{"formula": "Ti4NbN4(100) slab", "sg": "I4/m", "case": "6.7-Å-thick slab", "xc": "r²SCAN+rVV10", "computed band gap [eV]": 0.00}
{"formula": "LaCuNiGe2(100) slab", "sg": "I-4m2", "case": "4.2-Å-thick slab", "xc": "GGA-PBEsol", "computed band gap [eV]": 0.00}
{"formula": "ZrGeSSe3", "sg": "Cmc2_1", "case": "tantalum at the zirconium position (TaZr), substituted fraction x = 1/6", "xc": "LDA", "remark": "doubtful: it includes the strain energy of another functional's geometry", "substitution energy [eV]": 2.41}
{"formula": "brownmillerite-type C2A", "case": "arsenic at the oxygen position (AsO) (site 1 of 3), with 10% arsenic", "xc": "DD-RSH-CAM", "remark": "doubtful", "computed widest gap near the Fermi level [eV]": 2.822}
{"formula": "W4MoO12", "sg": "I4/mmm", "case": "tantalum at the tungsten position (TaW), substituted fraction x = 1/8", "xc": "GGA-PBEsol", "remark": "doubtful", "net spin moment of the cell [μB]": 3.05}
{"formula": "Y5SnSe4(100) slab", "sg": "I4/m", "case": "18.3-Å-thick slab", "xc": "SevenNet-0 (machine-learned potential)", "surface energy [J/m²]": 0.65}
{"formula": "Tl3SeF(100) slab", "sg": "P2_1/m", "case": "15.2-Å-thick slab", "xc": "LDA", "electron affinity [eV]": 3.41}
{"formula": "Y2Co2Ga", "sg": "C2/m", "xc": "PBEsol+DMFT", "largest lasting moment of a d shell in the paramagnet [μB]": 0.300, "largest instantaneous moment of a d shell [μB]": 1.450}
{"formula": "tetragonal antiperovskite Li2HOCl", "xc": "rVV10", "electron effective mass [electron masses]": 0.50}
{"formula": "Y2IrSi2", "sg": "P4/mbm", "case": "(100) surface, 12.9 Å film", "xc": "SCAN+rVV10", "density of states within about 0.2 eV of the Fermi level [states/eV per atom]": 0.590}
{"formula": "powellite (calcium molybdenum oxide)", "case": "potassium at the calcium position (KCa), substituted fraction x = 1/4", "xc": "HLE17", "net spin moment of the cell [μB]": 1, "largest spin moment on one atom [μB]": 0.170}
{"formula": "Cs2BiF6", "sg": "P-3m1", "case": "neutral fluorine vacancy (VF), 27-atom cell, chemical potentials of the pure elements", "xc": "r²SCAN+D3(BJ)-ATM+SOC", "remark": "doubtful: it includes the strain energy of another functional's geometry", "formation energy [eV]": 1.41}
{"formula": "CsKPdH4(100) slab", "sg": "I-4m2", "case": "6.1-Å-thick slab", "xc": "r²SCAN", "surface energy [J/m²]": 0.14}
{"formula": "Ca2Mg4Zn", "case": "(0001)-oriented film, around 15 Å in thickness, indices relative to the ordered structure's axes", "xc": "r²SCAN", "computed band gap [eV]": 0.00}
{"formula": "ZrTiAs2", "sg": "P63mc", "case": "(11-20) surface, 5.5 Å film", "xc": "r²SCAN", "mean distance to the nearest neighbour [Å]": 2.496, "distance between the film's outermost nuclei [Å]": 4.087, "shortest distance between two atoms [Å]": 2.431}
{"formula": "Sr2MgAg(110) slab", "sg": "P4/mmm", "case": "11.1-Å-thick slab", "xc": "HSE", "remark": "doubtful", "density of states within about 0.2 eV of the Fermi level [states/eV per atom]": 0.656}
{"formula": "Sc5CSe4", "sg": "I4/m", "case": "neutral carbon self-interstitial (C_i), 30-atom cell, chemical potentials of the pure elements", "xc": "AM05", "remark": "doubtful: it includes the strain energy of another functional's geometry", "formation energy [eV]": -0.60}
{"formula": "In7P3As4", "sg": "R3m", "case": "neutral In vacancy (site 2 of 7), 42-atom cell", "xc": "r²SCAN", "mean outward shift of the defect site's first shell of neighbours [Å]": -0.229, "largest shift of a host atom [Å]": 0.320}
{"formula": "Ba3CaSe4", "sg": "Cmmm", "xc": "PBEsol0", "computed widest gap near the Fermi level [eV]": 3.347, "computed gap between filled and empty levels [eV]": 3.347}
{"formula": "Pt3Cu2Al10", "sg": "I4/mmm", "case": "neutral aluminum-on-platinum antisite defect (AlPt) (site 1 of 2), periodic cell with 30 atoms", "xc": "r²SCAN", "mean outward shift of the defect site's first shell of neighbours [Å]": 0.075, "largest shift of a host atom [Å]": 0.084}
{"formula": "Ag2InSbSe4", "sg": "Aem2", "xc": "GGA-PBEsol", "computed band gap [eV]": 0.89}
{"formula": "Y5Ir4Ni(101) slab", "sg": "P4/mmm", "case": "9.8-Å-thick slab", "xc": "BEEF-vdW", "remark": "doubtful: it includes the strain energy of another functional's geometry", "surface energy [J/m²]": 1.88}
{"formula": "Fe2B", "sg": "I4/mcm", "case": "Mo substituting for Fe, 1 in 16", "xc": "GGA-PBEsol", "density of states within about 0.4 eV of the Fermi level [states/eV per atom]": 0.883, "spin polarisation near the Fermi level [%]": -4.99, "net spin moment of the cell [μB]": 22.36, "largest spin moment on one atom [μB]": 1.888}
{"formula": "SrYAuS3", "sg": "P2_1/m", "xc": "r²SCAN", "computed band gap [eV]": 0.39}
{"formula": "ordered Hf0.8Zr0.2S1.8Se0.2", "sg": "P3m1", "case": "neutral hafnium self-interstitial (Hf_i), 60-atom cell, chemical potentials of the pure elements", "xc": "GGA-PBEsol", "remark": "doubtful: it includes the strain energy of another functional's geometry", "formation energy [eV]": -1.48}
{"formula": "Ag8Sn(001) slab", "sg": "I4/mmm", "case": "6.1-Å-thick slab", "xc": "r²SCAN", "remark": "doubtful", "density of states within about 0.2 eV of the Fermi level [states/eV per atom]": 0.238}
{"formula": "Pd9AgBi2", "sg": "P4/mmm", "case": "zinc at the palladium position (ZnPd) (site 2 of 4), substituted fraction x = 1/18", "xc": "MACE-MPA-0 (machine-learned potential)", "substitution energy [eV]": -0.30}
{"formula": "ScPdCu(100) slab", "sg": "Cmcm", "case": "8.5-Å-thick slab", "xc": "r²SCAN", "surface energy [J/m²]": 1.55}
{"formula": "ordered RbKCdSn0.5Si0.5", "sg": "Amm2", "xc": "HSE", "computed band gap [eV]": 0.46}
{"formula": "AlB2-type yttrium diboride", "case": "silver at the yttrium position (AgY), substituted fraction x = 1/8", "xc": "r²SCAN", "lattice constant a [Å]": 3.258, "lattice constant c [Å]": 3.876, "mean distance from the doped site to its 12 nearest neighbours [Å]": 2.718, "change in volume per atom [%]": -2.217}
{"formula": "Ta5Mo4Ni(101) slab", "sg": "P4/mmm", "case": "9.4-Å-thick slab", "xc": "HSE12s", "work function [eV]": 3.52}
{"formula": "ScHfZr2", "sg": "P4/mmm", "case": "neutral Sc vacancy, 32-atom cell", "xc": "r²SCAN", "density of states within about 0.4 eV of the Fermi level [states/eV per atom]": 1.349}